DFT results

With r²SCAN, we obtain for CuAu-ordered Ga2PAs [P-4m2] a calculated smallest direct gap of 1.542 eV. Experiment gives GaP0.5As0.5 (alloy, F-43m) a smallest direct gap of 2.04 eV (polycrystal, 1e+17 carriers per cm³, 300 K, electroreflectance).

With PBE0@PBE, we obtain for tetragonal HgZn$_2$S$_3$ [I-4m2] a calculated smallest direct gap of 2.720 eV.